Relaxed structures from a DFT study of interstitial Ag at the Zn core of the 30° Shockley partial in ZnS (F-43m)

They can include metastable forms and reference structures, such as a clean host or a free molecule. Learned potentials proposed many of the starting structures, and made any amorphous part.

Carriers that the clean core traps (288 S and 288 Zn atoms, charge +2), relaxed in r2SCAN:
576
Lattice="20.4859 -18.6917 0.9476 19.2474 18.6917 -1.1336 0 0 15.2456" pbc="T T T"
Zn 12.669 9.683 -0.464
Zn 25.894 9.753 -0.529
S 12.693 12.037 -0.463
S 25.891 12.07 -0.491
S 21.547 5.831 -0.364
Zn 17.109 6.583 -0.365
Zn 23.727 6.633 -0.425
S 17.097 8.92 -0.4
S 23.708 8.955 -0.444
Zn 19.298 9.707 -0.396
S 19.314 12.042 -0.378
Zn 14.912 12.799 -0.391
Zn 21.513 12.839 -0.407
Zn 21.609 3.506 -0.277
S 21.557 15.172 -0.343
Zn 17.182 15.935 -0.306
S 24.022 -0.401 -0.074
Zn 19.614 0.387 -0.073
Zn 26.153 0.44 -0.106
S 11.012 -0.566 0.011
S 17.441 -0.403 -0.033
Zn 13.095 0.376 -0.038
S 22.007 -3.502 0.098
Zn 17.577 -2.731 0.117
Zn 24.201 -2.738 0.116
S 15.396 -3.521 0.214
S 28.753 -3.442 0.219
Zn 15.45 -5.848 0.272
Zn 28.738 -5.826 0.305
S 13.266 -6.652 0.409
Zn 11.038 -2.831 0.38
Zn 8.844 -5.867 0.546
Zn 30.993 -2.776 0.538
S 8.839 -3.55 0.612
S 35.447 -3.547 0.624
Zn 4.508 -2.716 0.739
Zn 9.033 0.395 0.743
S 31.183 -0.399 0.808
S 37.785 -0.415 0.752
Zn 35.614 0.381 0.799
S 4.611 -0.38 0.86
Zn 2.433 0.41 0.914
S 35.751 2.71 0.982
S 9.313 2.697 1.143
Zn 4.821 3.528 1.077
Zn 31.469 3.599 1.113
S 31.446 5.895 1.183
Zn 7.106 6.623 1.222
Zn 29.256 0.627 1.317
S 29.254 2.872 1.347
Zn 11.569 3.399 1.425
S 11.556 5.763 1.401
Zn 27.018 6.685 1.354
S 13.774 8.903 1.45
S 27.01 8.992 1.366
Zn 24.805 12.86 1.426
S 18.232 5.816 1.548
S 24.849 5.858 1.478
Zn 13.767 6.552 1.49
Zn 20.426 6.605 1.539
S 20.407 8.936 1.508
Zn 15.983 9.683 1.502
Zn 22.6 9.733 1.467
S 16.008 12.027 1.515
S 22.61 12.062 1.491
Zn 18.216 12.814 1.531
S 16.103 2.699 1.605
S 22.732 2.718 1.636
Zn 18.298 3.484 1.634
Zn 24.884 3.542 1.555
S 18.265 15.153 1.594
Zn 20.472 15.957 1.572
S 20.737 -0.402 1.839
S 27.324 -0.383 1.829
Zn 22.901 0.396 1.818
S 14.117 -0.414 1.935
Zn 16.301 0.377 1.851
S 23.088 -15.947 2.016
S 18.694 -3.512 2.024
S 25.357 -3.485 2.04
Zn 20.88 -2.733 1.995
Zn 18.711 -15.177 2.055
S 18.765 -12.846 2.129
S 25.373 -12.826 2.103
Zn 20.971 -12.055 2.096
S 20.988 -9.719 2.122
Zn 23.192 -8.942 2.121
S 23.187 -6.599 2.093
Zn 18.755 -5.842 2.102
Zn 25.39 -5.838 2.125
Zn 27.567 -2.75 2.086
Zn 14.277 -2.741 2.11
Zn 14.412 -12.051 2.216
S 27.62 -9.719 2.179
Zn 16.591 -8.949 2.176
S 16.563 -6.625 2.169
S 29.851 -6.606 2.227
S 14.396 -9.739 2.263
Zn 29.836 -8.972 2.274
Zn 12.146 -5.86 2.31
S 12.1 -3.534 2.32
Zn 9.968 -8.942 2.392
S 9.949 -6.628 2.441
Zn 32.077 -5.882 2.385
S 32.116 -3.52 2.447
Zn 34.357 -2.773 2.532
Zn 7.8 -2.727 2.545
S 5.594 -3.503 2.628
S 7.939 -0.389 2.656
S 34.492 -0.425 2.695
Zn 32.36 0.426 2.735
Zn 38.886 0.391 2.667
S 1.331 -0.396 2.806
Zn 5.75 0.412 2.752
Zn 34.7 3.52 2.899
S 5.939 2.743 2.975
S 32.485 2.736 3.002
Zn 8.177 3.493 3.037
S 8.215 5.836 3.13
Zn 30.347 6.673 3.103
S 28.139 5.926 3.248
S 10.455 8.924 3.246
Zn 28.116 3.638 3.265
Zn 10.444 6.564 3.288
Zn 12.669 9.684 3.347
Zn 25.894 9.752 3.282
S 12.693 12.038 3.348
S 25.889 12.068 3.321
S 12.736 2.651 3.39
S 14.898 5.793 3.408
S 21.547 5.831 3.447
Zn 17.103 6.577 3.446
Zn 23.727 6.633 3.386
S 17.095 8.916 3.411
S 23.707 8.954 3.367
Zn 19.296 9.705 3.415
S 19.313 12.041 3.432
Zn 14.912 12.799 3.42
Zn 21.513 12.839 3.403
S 26.004 2.746 3.467
Zn 14.947 3.453 3.487
Zn 21.61 3.506 3.533
S 21.558 15.173 3.466
Zn 17.183 15.935 3.507
S 19.434 2.711 3.552
S 17.447 -0.407 3.749
S 24.023 -0.4 3.741
Zn 19.618 0.387 3.725
Zn 26.154 0.441 3.707
Zn 13.014 0.359 3.847
Zn 21.995 -15.166 3.925
S 22.008 -3.502 3.912
Zn 17.574 -2.735 3.92
Zn 24.202 -2.738 3.928
S 19.786 -15.967 3.954
S 22.063 -12.831 3.997
Zn 17.684 -12.058 4.043
Zn 24.273 -12.048 4.008
S 24.303 -9.706 4.029
Zn 19.885 -8.946 4.031
S 19.865 -6.612 4.011
S 26.525 -6.585 4.042
Zn 22.063 -5.84 3.994
S 15.395 -3.526 4.006
S 28.752 -3.441 4.03
S 15.48 -12.85 4.113
S 17.685 -9.729 4.078
Zn 26.514 -8.941 4.077
Zn 15.451 -5.852 4.075
Zn 28.738 -5.825 4.116
Zn 13.288 -8.968 4.172
S 13.266 -6.655 4.187
S 11.077 -9.712 4.284
Zn 11.029 -2.833 4.284
Zn 30.993 -2.776 4.35
Zn 8.842 -5.871 4.364
S 8.832 -3.555 4.44
S 35.447 -3.546 4.436
Zn 4.509 -2.712 4.545
S 11.022 -0.556 4.583
S 4.619 -0.376 4.641
S 31.183 -0.4 4.619
S 37.785 -0.415 4.567
Zn 8.946 0.415 4.628
Zn 35.614 0.38 4.613
Zn 2.438 0.41 4.709
S 35.752 2.708 4.794
Zn 4.826 3.526 4.88
Zn 31.471 3.602 4.924
S 9.291 2.715 4.961
S 31.446 5.898 4.994
Zn 7.109 6.618 5.032
Zn 29.258 0.629 5.129
S 29.255 2.874 5.158
Zn 11.557 3.397 5.244
S 11.553 5.763 5.212
Zn 27.015 6.681 5.166
S 27.005 8.987 5.178
Zn 24.799 12.855 5.237
S 24.846 5.856 5.29
Zn 13.764 6.552 5.301
Zn 20.428 6.606 5.35
S 13.774 8.903 5.26
S 20.407 8.936 5.32
Zn 15.983 9.682 5.313
Zn 22.6 9.731 5.278
S 16.009 12.027 5.326
S 22.605 12.059 5.302
Zn 18.217 12.815 5.342
S 16.115 2.703 5.413
S 22.729 2.717 5.448
Zn 18.305 3.491 5.443
Zn 24.881 3.54 5.367
S 18.235 5.821 5.359
S 18.269 15.154 5.405
Zn 20.477 15.959 5.383
S 27.326 -0.381 5.641
Zn 22.892 0.394 5.629
S 14.229 -0.43 5.728
S 20.724 -0.4 5.652
Zn 16.374 0.384 5.653
S 23.091 -15.948 5.824
S 18.686 -3.507 5.836
Zn 20.874 -2.731 5.806
Zn 18.711 -15.177 5.868
S 18.766 -12.847 5.941
S 25.375 -12.827 5.911
Zn 20.971 -12.055 5.908
S 20.989 -9.719 5.934
Zn 23.193 -8.942 5.933
S 23.188 -6.599 5.904
Zn 18.75 -5.839 5.914
Zn 25.391 -5.837 5.937
S 25.359 -3.484 5.852
Zn 14.301 -2.755 5.921
Zn 27.568 -2.749 5.898
Zn 14.41 -12.041 6.028
S 27.62 -9.722 5.99
Zn 16.587 -8.945 5.988
S 16.556 -6.619 5.982
S 29.851 -6.606 6.039
S 14.388 -9.726 6.075
Zn 29.836 -8.973 6.086
Zn 12.17 -5.942 6.118
S 12.165 -3.645 6.126
Zn 9.963 -8.954 6.204
Zn 32.077 -5.882 6.197
S 9.951 -6.643 6.252
S 32.115 -3.521 6.258
Zn 34.356 -2.773 6.344
S 5.575 -3.511 6.44
Zn 7.769 -2.719 6.359
S 7.814 -0.386 6.489
S 34.49 -0.425 6.507
Zn 32.359 0.426 6.546
Zn 38.896 0.389 6.478
S 1.346 -0.393 6.615
Zn 5.668 0.428 6.575
Zn 34.7 3.52 6.709
S 32.485 2.735 6.813
S 5.923 2.753 6.791
Zn 8.167 3.493 6.859
S 8.213 5.836 6.947
Zn 30.347 6.673 6.916
Zn 28.117 3.638 7.077
S 28.139 5.926 7.06
Zn 10.442 6.563 7.1
S 10.455 8.924 7.057
Zn 25.894 9.754 7.094
S 25.891 12.07 7.131
S 12.76 2.669 7.195
S 14.904 5.804 7.218
Zn 23.727 6.633 7.199
S 17.097 8.92 7.222
S 23.708 8.955 7.179
Zn 12.669 9.683 7.159
Zn 19.298 9.707 7.227
S 12.693 12.037 7.159
S 19.314 12.042 7.244
Zn 14.912 12.798 7.231
Zn 21.513 12.839 7.216
S 26.005 2.747 7.278
Zn 14.963 3.468 7.293
Zn 21.609 3.506 7.345
S 21.547 5.831 7.259
Zn 17.109 6.583 7.258
S 21.557 15.172 7.28
Zn 17.183 15.935 7.317
S 19.432 2.712 7.365
S 24.023 -0.401 7.549
Zn 26.153 0.442 7.518
S 11.012 -0.566 7.635
S 17.441 -0.403 7.59
Zn 13.095 0.376 7.585
Zn 19.614 0.388 7.55
Zn 21.999 -15.168 7.736
S 22.008 -3.501 7.72
Zn 17.577 -2.731 7.74
Zn 24.202 -2.738 7.739
S 19.789 -15.968 7.765
S 22.065 -12.832 7.809
Zn 24.275 -12.052 7.819
S 24.304 -9.708 7.841
Zn 19.885 -8.946 7.841
S 19.865 -6.613 7.819
Zn 22.063 -5.84 7.804
S 15.396 -3.521 7.837
S 28.752 -3.441 7.841
S 15.48 -12.851 7.921
Zn 17.684 -12.058 7.853
S 17.685 -9.73 7.886
Zn 26.514 -8.941 7.887
S 26.525 -6.585 7.853
Zn 15.45 -5.848 7.895
Zn 28.738 -5.825 7.927
Zn 13.288 -8.966 7.998
S 13.266 -6.652 8.032
Zn 11.038 -2.831 8.003
S 11.078 -9.712 8.098
Zn 8.844 -5.867 8.168
S 8.839 -3.55 8.235
S 35.447 -3.547 8.247
Zn 30.993 -2.776 8.161
Zn 4.508 -2.716 8.361
S 31.183 -0.4 8.43
S 37.785 -0.415 8.374
Zn 9.033 0.395 8.366
Zn 35.614 0.381 8.422
S 4.611 -0.38 8.483
Zn 2.433 0.41 8.537
S 35.751 2.71 8.605
Zn 4.821 3.528 8.699
Zn 31.47 3.598 8.735
S 9.313 2.697 8.766
S 31.445 5.894 8.806
Zn 7.106 6.623 8.845
Zn 29.256 0.626 8.939
S 29.254 2.872 8.97
Zn 11.569 3.399 9.048
S 11.556 5.763 9.023
Zn 27.018 6.686 8.977
S 27.01 8.993 8.989
Zn 24.805 12.86 9.049
S 24.849 5.858 9.101
Zn 13.767 6.552 9.113
S 13.774 8.903 9.072
S 20.407 8.936 9.131
Zn 15.983 9.682 9.125
Zn 22.6 9.733 9.09
S 16.008 12.027 9.138
S 22.61 12.062 9.114
S 16.103 2.699 9.227
Zn 24.884 3.543 9.179
S 18.232 5.816 9.171
Zn 20.426 6.605 9.162
Zn 18.216 12.814 9.153
S 18.265 15.153 9.217
Zn 20.472 15.957 9.194
S 22.732 2.718 9.259
Zn 18.298 3.484 9.257
Zn 22.901 0.396 9.44
S 20.737 -0.402 9.461
S 27.323 -0.383 9.452
Zn 16.301 0.377 9.474
S 23.088 -15.947 9.639
S 18.694 -3.512 9.647
Zn 20.88 -2.733 9.617
S 14.117 -0.414 9.558
Zn 18.711 -15.177 9.678
S 25.373 -12.826 9.726
Zn 20.971 -12.055 9.718
S 20.988 -9.719 9.745
Zn 23.192 -8.942 9.743
S 23.187 -6.599 9.716
Zn 18.755 -5.843 9.725
Zn 25.391 -5.838 9.748
S 25.357 -3.485 9.663
Zn 27.567 -2.75 9.71
Zn 14.277 -2.741 9.733
S 18.765 -12.846 9.752
Zn 14.412 -12.051 9.839
S 27.62 -9.719 9.801
Zn 16.591 -8.949 9.799
S 16.563 -6.625 9.792
S 29.851 -6.606 9.85
S 14.396 -9.74 9.886
Zn 29.837 -8.972 9.897
Zn 12.146 -5.86 9.933
S 12.1 -3.534 9.943
Zn 9.968 -8.942 10.015
Zn 32.077 -5.881 10.008
S 9.949 -6.628 10.064
S 32.116 -3.52 10.069
Zn 34.357 -2.773 10.155
Zn 7.8 -2.727 10.168
S 5.594 -3.503 10.251
S 7.939 -0.389 10.278
S 34.492 -0.425 10.318
Zn 38.886 0.391 10.29
S 1.331 -0.396 10.428
Zn 5.75 0.412 10.375
Zn 32.36 0.426 10.358
Zn 34.7 3.52 10.522
S 5.939 2.743 10.598
S 32.485 2.735 10.625
Zn 8.177 3.493 10.66
Zn 30.346 6.672 10.725
S 8.215 5.836 10.753
Zn 28.117 3.637 10.888
S 28.139 5.925 10.871
Zn 10.444 6.564 10.91
S 10.455 8.924 10.868
Zn 25.894 9.752 10.905
S 25.889 12.068 10.944
S 12.736 2.651 11.013
S 14.898 5.793 11.031
Zn 23.727 6.633 11.009
S 17.095 8.916 11.034
S 23.707 8.954 10.99
Zn 12.669 9.684 10.97
Zn 19.296 9.705 11.038
S 12.693 12.038 10.971
Zn 14.912 12.799 11.043
Zn 21.513 12.839 11.026
S 26.004 2.747 11.09
Zn 14.947 3.453 11.11
S 21.547 5.831 11.069
Zn 17.103 6.577 11.069
S 19.313 12.041 11.055
S 21.558 15.173 11.089
Zn 17.183 15.935 11.129
S 19.434 2.711 11.174
Zn 21.61 3.506 11.156
Zn 19.618 0.387 11.348
Zn 26.152 0.441 11.33
S 17.447 -0.407 11.372
S 24.022 -0.4 11.363
Zn 21.995 -15.166 11.548
S 22.008 -3.501 11.535
Zn 17.574 -2.735 11.543
Zn 13.014 0.359 11.47
S 19.786 -15.967 11.577
S 22.063 -12.831 11.62
Zn 24.273 -12.049 11.631
S 19.865 -6.612 11.633
Zn 22.063 -5.84 11.617
S 15.395 -3.526 11.629
Zn 24.202 -2.738 11.552
S 15.48 -12.851 11.736
Zn 17.684 -12.058 11.666
S 17.685 -9.73 11.701
S 24.303 -9.706 11.652
Zn 19.885 -8.946 11.654
Zn 26.514 -8.941 11.7
S 26.525 -6.585 11.664
Zn 15.451 -5.852 11.698
Zn 28.739 -5.826 11.739
S 28.753 -3.442 11.652
Zn 13.288 -8.969 11.794
S 13.266 -6.655 11.81
S 11.077 -9.713 11.907
Zn 11.029 -2.833 11.907
Zn 8.842 -5.871 11.987
Zn 30.994 -2.776 11.972
S 8.832 -3.555 12.063
S 35.447 -3.546 12.059
Zn 4.509 -2.712 12.168
S 11.022 -0.556 12.205
S 31.183 -0.4 12.242
S 37.785 -0.415 12.189
Zn 35.614 0.379 12.235
S 4.619 -0.376 12.264
Zn 2.438 0.41 12.332
Zn 8.946 0.415 12.251
S 35.752 2.708 12.417
Zn 4.826 3.526 12.503
Zn 31.47 3.601 12.547
S 9.291 2.715 12.584
S 31.445 5.897 12.617
Zn 29.256 0.627 12.748
Zn 7.109 6.618 12.655
S 29.254 2.873 12.78
S 11.553 5.763 12.835
Zn 27.015 6.681 12.788
S 27.005 8.987 12.801
Zn 11.557 3.397 12.867
S 24.846 5.856 12.912
Zn 13.764 6.552 12.923
S 13.774 8.903 12.883
S 20.407 8.936 12.943
Zn 15.983 9.682 12.936
Zn 22.6 9.731 12.901
S 16.009 12.027 12.949
S 22.605 12.059 12.925
Zn 24.799 12.855 12.86
S 16.115 2.703 13.036
Zn 24.881 3.54 12.991
S 18.235 5.82 12.982
Zn 20.428 6.606 12.973
Zn 18.217 12.815 12.965
S 18.269 15.154 13.028
Zn 20.477 15.959 13.005
S 22.729 2.717 13.071
Zn 18.305 3.491 13.066
S 20.724 -0.4 13.274
S 27.325 -0.384 13.262
Zn 16.374 0.384 13.276
Zn 22.892 0.394 13.252
S 23.091 -15.948 13.447
Zn 20.874 -2.731 13.428
S 14.229 -0.43 13.35
Zn 18.711 -15.178 13.491
S 25.375 -12.827 13.534
Zn 20.971 -12.055 13.531
S 23.188 -6.6 13.527
Zn 18.75 -5.839 13.537
S 18.686 -3.508 13.459
S 25.358 -3.485 13.474
Zn 14.301 -2.755 13.544
Zn 27.568 -2.751 13.521
S 18.766 -12.847 13.563
S 20.989 -9.719 13.557
S 27.62 -9.722 13.613
Zn 16.587 -8.945 13.611
Zn 23.193 -8.942 13.556
S 16.555 -6.619 13.605
Zn 25.391 -5.838 13.56
Zn 14.41 -12.041 13.651
S 14.388 -9.727 13.698
Zn 29.836 -8.973 13.708
S 29.851 -6.607 13.662
Zn 12.17 -5.942 13.741
S 12.165 -3.645 13.749
Zn 9.963 -8.954 13.827
Zn 32.077 -5.882 13.82
S 9.951 -6.644 13.875
S 32.115 -3.52 13.881
Zn 34.356 -2.773 13.967
Zn 7.769 -2.719 13.982
S 5.575 -3.511 14.062
S 7.814 -0.386 14.112
S 34.49 -0.425 14.129
Zn 38.896 0.389 14.101
S 1.346 -0.393 14.238
Zn 5.668 0.428 14.198
Zn 32.359 0.426 14.17
Zn 34.7 3.52 14.332
S 32.485 2.736 14.436
S 5.923 2.753 14.414
Zn 8.167 3.493 14.482
Zn 30.347 6.673 14.538
S 8.213 5.836 14.57
Zn 28.116 3.637 14.699
S 28.139 5.925 14.683
Zn 10.442 6.563 14.723
S 10.455 8.924 14.68
S 12.76 2.669 14.818
S 14.904 5.804 14.841
S 26.004 2.746 14.9
Zn 14.963 3.468 14.916
S 19.432 2.711 14.988
S 19.789 -15.968 15.388
Zn 21.999 -15.168 15.358
S 22.065 -12.832 15.431
Zn 24.275 -12.052 15.442
S 19.865 -6.613 15.442
Zn 22.063 -5.84 15.426
S 15.48 -12.851 15.543
Zn 17.683 -12.058 15.476
S 17.685 -9.73 15.509
S 24.304 -9.709 15.463
Zn 19.885 -8.946 15.463
Zn 26.514 -8.942 15.51
S 26.525 -6.586 15.476
Zn 13.288 -8.966 15.621
S 11.078 -9.712 15.72
